Simulation summary

Crystal	Symmetry	Case	Theory	Calculated band gap [eV]
trigonal PdAuIn₂	P-3m1	(0001) biaxial strain, ε = +3%	LDA+SOC	0.00